| compound | symmetry | case | method | magnetic moment [μ_B/atom] |
|---|---|---|---|---|
| MnPtNi4 | Cmmm | +1.5% uniaxial strain along [100] | HSE12s | 1.4 |
| orthorhombic GaInMo2O8 | Imm2 | - | r²SCAN | 0.2 |
| Ca2RuPtO6 | C2/m | - | r²SCAN | 0.2 |
| TiAg3 | P63/mmc | -1% biaxial strain in the (0001) plane | optB88-vdW | 0.3 |
| tetragonal NiRh2Co | I-4m2 | - | GGA-PBEsol | 0.5 |
| NaFeO3 | R-3 | - | r²SCAN | 0.0 |
| Eu2FeH6 | Fm-3m | -1% biaxial strain in the (001) plane | r²SCAN | 1.6 |
| tetragonal Ga3Al3Co2Ti4 | I4/mmm | - | HSE | 0.2 |
| trigonal VInCaF6 | P312 | -2.25% [0001] uniaxial strain, lateral dimensions fixed | HSEsol | 0.2 |
| cubic FeSc3O | Pm-3m | - | LDA+SOC | 0.3 |
| monoclinic MnRuTe4 | P2/m | - | HSE | 0.5 |
| tetragonal Zn3Ni | I4/mmm | keeping the NiAu3 lattice | r²SCAN+rVV10 | 0.0 |